DFT results

* the reaction cyclo[CCCH2CHCCCH2CH]* → CCH2CHCCCH2CHC* on Ir(111): harmonic transition-state theory on r2SCAN+rVV10//rev-vdW-DF2 (remark: the same calculation in rev-vdW-DF2 missed its lab check on barriers) decadic logarithm of the forward rate coefficient in s⁻¹ at 200 °C 0.6, decadic logarithm of the forward rate coefficient in s⁻¹ at 300 °C 2.8, decadic logarithm of the forward rate coefficient in s⁻¹ at 400 °C 4.4, log10 kr (s⁻¹) for the reverse reaction at 300 °C -4.3